First-principles data

We ran r2SCAN on MoNiSi (space group P2₁/m) and found that its intraband plasma frequency is 2.08 eV, its square root of the mean-square Fermi velocity is 1.68 ×10⁵ m/s, its ρ0 × λ is 20.9 ×10⁻¹⁶ Ω m², its ωp,min is 1.75 eV, its largest principal plasma frequency is 2.51 eV and its resistivity scaling figure of merit ρλ for the best axis is 14.3 ×10⁻¹⁶ Ω m².